Computed values

At the RPBE level, a lone Co adatom on the Bi-alloyed Al(111) surface, with Bi in 25% of top-layer sites (remark: not checked against measurements; the adatom is metastable, as it's lower once it enters or rearranges the surface; the adatom is partly embedded, or the surface buckles under it; the added element's arrangement is assumed) shows a hopping diffusion barrier in the easiest direction of 0.510 eV and a barrier for exchange with a surface atom of 0.126 eV.